Calculated properties

We ran r2SCAN meta-GGA on Rb$_2$Au$_3$Tl (space group #51) and found that its total magnetic moment per atom is 0.00 μB/atom.
We ran rev-vdW-DF2 on Rb$_2$NaZn$_3$P$_3$ (space group #189) and found that its total magnetic moment per atom is 0.00 μB/atom.
When Ba$_2$PbTiO$_6$ (space group #225) is calculated with r2SCAN meta-GGA, the total magnetic moment per atom is 0.00 μB/atom.
When LuSI (space group #166) is calculated with vdW-DF-cx, the total magnetic moment per atom is 0.00 μB/atom.